At the a collision-limit estimate on PBE0-D3(BJ) level, the gas-phase reaction Cu(hfac)2 → Cu(hfac) + hfac (hfac: hexafluoroacetylacetonato) (remark: not checked against measurements) shows a log10(k∞,max/s⁻¹) at 200 °C of -13.9, a log10(k∞,max/s⁻¹) at 300 °C of -7.7 and a log10(k∞,max/s⁻¹) at 400 °C of -3.3.
According to a collision-limit estimate on ωB97M(2)//PBE0-D3(BJ), the gas-phase reaction Ti(CH2SiMe3)Cl3 → TiCl3 + CH2SiMe3 (remark: not checked against measurements) has a log10(k∞,max/s⁻¹) at 200 °C of -6.7, a log10(k∞,max/s⁻¹) at 300 °C of -2.0 and a log10(k∞,max/s⁻¹) at 400 °C of 1.2.
At the a collision-limit estimate on ωB97M(2)//PBE0-D3(BJ) level, the gas-phase reaction ReCp(CO)2(N2) → ReCp(CO)(N2) + CO (remark: not checked against measurements; a ground state's spin is unsure) shows a log10(k∞,max/s⁻¹) at 200 °C of -12.8, a log10(k∞,max/s⁻¹) at 300 °C of -7.4 and a log10(k∞,max/s⁻¹) at 400 °C of -3.6.
According to a collision-limit estimate on ωB97M(2)//PBE0-D3(BJ), the gas-phase reaction [Ge(OiPr)2]2 → 2 Ge(OiPr)2 (remark: not checked against measurements; at the collision or kT/h limit) has a log10(k∞,max/s⁻¹) at 400 °C of 13.1.
According to a collision-limit estimate on r²SCAN-D4//PBE0-D3(BJ), the gas-phase reaction VCl3(NMe2) → VCl3 + NMe2 (remark: not checked against measurements) has a log10(k∞,max/s⁻¹) at 200 °C of -12.0, a log10(k∞,max/s⁻¹) at 300 °C of -6.6 and a log10(k∞,max/s⁻¹) at 400 °C of -2.8.
According to a collision-limit estimate on CCSD(T)//PBE0-D3(BJ), the gas-phase reaction [Sn(OH)2]2 → 2 Sn(OH)2 (remark: not checked against measurements) has a log10(k∞,max/s⁻¹) at 200 °C of 1.5, a log10(k∞,max/s⁻¹) at 300 °C of 4.5 and a log10(k∞,max/s⁻¹) at 400 °C of 6.5.
According to a collision-limit estimate on PBE0-D3(BJ), the gas-phase reaction AsH2(NMe2) → AsH2 + NMe2 (remark: not checked against measurements) has a log10(k∞,max/s⁻¹) at 200 °C of -5.0, a log10(k∞,max/s⁻¹) at 300 °C of -0.9 and a log10(k∞,max/s⁻¹) at 400 °C of 1.9.
At the a collision-limit estimate on r²SCAN-D4//PBE0-D3(BJ) level, the gas-phase reaction [Ta(NH2)5]2 → 2 Ta(NH2)5 (remark: not checked against measurements) shows a log10(k∞,max/s⁻¹) at 200 °C of 7.6, a log10(k∞,max/s⁻¹) at 300 °C of 10.0 and a log10(k∞,max/s⁻¹) at 400 °C of 11.6.